First-principles data

At the r2SCAN level, an O atom (bonded to 2 In and 2 Zn; 4.00 Å from the defect) at interstitial H (charge +1; as a hydroxyl; nearest metals Ga at 2.5 Å, Zn at 2.5 Å, Zn at 2.5 Å, Zn at 2.6 Å and Ga at 3.0 Å) in InGaZnO₄ in the amorphous phase (remark: not checked against measurements; a learned potential made the glass; without the cell's charged background, about 0.2 eV higher per unit of positive charge; with the core hole its sign may differ) shows an initial-state O 1s core-level binding energy shift relative to the O average in the defect-free film of 0.34 eV and a ΔE_B(O 1s, initial state) with respect to the same site in the defect-free cell of 0.19 eV.